Simulation summary

(100) tetragonal InAu7Ge2 surface (space group #139), 8.7 Å thick film by r²SCAN (remark: doubtful: the cells may differ in a second way, such as a distortion that only some of them made, so their differences needn't come from the stated change) → surface energy γ 0.49 J/m^2
tetragonal FeIr3Rh12 (space group #123) by PBEsol → bulk modulus B 301 GPa
orthorhombic Mn3VCr3Ru (space group #47) by PBEsol (remark: doubtful) → Mn–neighbour distance averaged over the 8 closest atoms 2.475 Å
triclinic Cu2HfS2Se (space group #2), Br_Se defect, 1 in every 4 substituted by HSE06 → calculated maximum bandgap in the neighbourhood of the Fermi energy 1.730 eV, calculated energy gap between occupied and unoccupied states 0.000 eV
monoclinic Ca3Zn2Ge4 (space group #12) by r²SCAN → density of electronic states g(E) within roughly 0.2 eV on either side of the Fermi level 0.182 states/eV per atom
tetragonal Ru2NiCuAl2 (space group #99) by r²SCAN → lattice parameter a 2.952 Å, lattice parameter c 8.626 Å
tetragonal Ca2Mg3La (space group #123) by r²SCAN → lattice parameter a 3.931 Å, lattice parameter c 12.22 Å
epsilon-tantalum nitride (space group #189), Ca_Ta defect (3-fold site), 1 in every 18 substituted by r2SCAN+SOC (remark: doubtful: it includes the strain energy of another functional's geometry) → energy of substitution 2.03 eV
Ba2Al3GaO8 (space group P3) by r²SCAN → conduction-band effective mass 0.45 m_0
cubic neptunium dioxide (NpO2) (space group #225), (311)-oriented surface, 8.0 Å thick film by r²SCAN (remark: doubtful: the cell isn't fully relaxed) → EA 2.91 eV
triclinic PbSnS2 (space group #2), Sb_Sn defect, 1 in every 8 substituted by r²SCAN → calculated energy gap between occupied and unoccupied states 0.000 eV
Au3Zn (space group R-3m) by r²SCAN → ΔHf -0.09 eV/atom
(010) monoclinic La2Fe2Al2C surface (space group #12), 6.3 Å thick film by BEEF-vdW → density of electronic states g(E) within roughly 0.2 eV on either side of the Fermi level 1.153 states/eV per atom
orthorhombic Ba2CuO3 (space group #71), Bi_Cu defect, 20% Bi doping by r2SCAN+SOC (remark: doubtful: the cells may differ in a second way, such as a distortion that only some of them made, so their differences needn't come from the stated change) → density of electronic states g(E) within roughly 0.4 eV on either side of the Fermi level 0.172 states/eV per atom
triclinic ordered Ba2SiTe2.5S1.5 (space group #1) by TASK → directionally averaged hole effective mass (harmonic mean) 1.233 m_0
(111) cubic Ti2Co6B surface (space group #225), 8.4 Å thick film by r²SCAN (remark: doubtful) → density of electronic states g(E) within roughly 0.2 eV on either side of the Fermi level 0.660 states/eV per atom, spin polarization near the Fermi level -51.91 %, maximum spin magnetic moment on a single atom 1.387 μB
Ag3NO3Se (space group R3c), Ca substituting for Ag, 1 in 12 by r²SCAN → average distance from the dopant site to its 2 nearest neighbors 2.331 Å, atomic volume change ΔΩ/Ω0 0.982 %
orthorhombic In2GaP3 (space group #25), neutral V_In defect (site 1 of 3), calculated in a cell of 24 atoms by WC → calculated energy gap between occupied and unoccupied states 0.000 eV
monoclinic NbCo5 (space group #15) by PBEsol → lattice parameter a 7.592 Å, cell length b 4.383 Å, lattice parameter c 8.563 Å
(11-20) rhombohedral InGaNAs surface (space group #160), 9.3 Å thick film by r2SCAN+D3(BJ) → EA 4.56 eV
(010) orthorhombic Ti2N2S surface (space group #36), 8.9 Å thick film by HSE06 → calculated bandgap energy 2.64 eV
sphalerite (zinc sulfide) by HSE12s → calculated maximum bandgap in the neighbourhood of the Fermi energy 3.560 eV, calculated energy gap between occupied and unoccupied states 3.560 eV [experiment: band gap 3.6 eV (sphalerite, at Γ)]
cubic Cs2PoAt6 (space group #225), Al_Po defect, 1 in every 4 substituted by DSH → maximum spin magnetic moment on a single atom 0.136 μB
triclinic MnVP2O8F2 (space group #2), neutral v_F defect, calculated in a cell of 28 atoms by r²SCAN → total spin magnetic moment of the cell 9 μB, maximum spin magnetic moment on a single atom 3.426 μB